First-principles data

According to PBE+U, As2 Mg2 O9 V1 in I4cm has a lattice constant a of 9.241 Å and a lattice constant c of 9.681 Å.
According to DFT-r2SCAN, In1 La1 N2 in P4/mmm (under 6 GPa pressure) has a lattice constant a of 3.533 Å, a lattice constant c of 4.926 Å, a density of 7.610 g/cm³, a mean distance to the nearest neighbour of 2.463 Å, a shortest distance from In to its first shell of neighbours of 2.463 Å and a longest distance from In to its first shell of neighbours of 2.498 Å.
At the DFT-PBE level, Cd2SeTe in R3m (+1.5% biaxial strain in the (0001) plane) shows a lattice constant a of 4.604 Å, a lattice constant c of 43.86 Å, a density of 5.338 g/cm³, a mean distance to the nearest neighbour of 2.756 Å, a shortest distance from Cd to its first shell of neighbours of 2.685 Å and a longest distance from Cd to its first shell of neighbours of 2.866 Å.
At the DFT-PBE level, YScO3 in P2/m (+1% biaxial strain in the (001) plane) shows a lattice constant a of 5.860 Å, a lattice constant b of 3.623 Å, a lattice constant c of 6.008 Å, a density of 4.739 g/cm³, a mean distance to the nearest neighbour of 2.144 Å and a shortest distance from O to its first shell of neighbours of 2.031 Å. In experiments on unstrained YScO3 (perovskite, Pnma), the density is 4.931 g/cm³ (from unit-cell volume).
According to DFT-PBEsol, CuNi3Sn2Bi in Cm has a lattice constant a of 11.92 Å, a lattice constant b of 3.992 Å, a lattice constant c of 5.225 Å, a density of 9.671 g/cm³, a mean distance to the nearest neighbour of 2.521 Å and a β of the conventional cell of 108.7 °.
According to DFT-PBE, tin dioxide in I4/m (uniaxial strain ∥ [001]: +0.8%) has a lattice constant a of 10.79 Å, a lattice constant c of 3.259 Å, a density of 5.281 g/cm³, a mean distance to the nearest neighbour of 2.085 Å, a shortest distance from Sn to its first shell of neighbours of 2.072 Å and a longest distance from Sn to its first shell of neighbours of 2.136 Å. Experimentally, unstrained SnO2 (cassiterite (rutile type), P42/mnm) has a density of 6.8 g/cm³.
At the PBE+U level, Co1 Cu1 Nb1 O4 in P4$_1$22 shows a lattice constant a of 6.285 Å and a lattice constant c of 9.080 Å.
According to DFT-PBEsol, germanium monosulfide in R3m (uniaxial strain ∥ [0001]: +2%) has a lattice constant a of 3.745 Å, a lattice constant c of 9.661 Å, a density of 4.445 g/cm³, a mean distance to the nearest neighbour of 2.543 Å, a shortest distance from Ge to its first shell of neighbours of 2.543 Å and a mean transverse strain of -0.415 %. As measured, unstrained GeS (amorphous) has a density of 3.31 g/cm³ (red-brown form, specific gravity).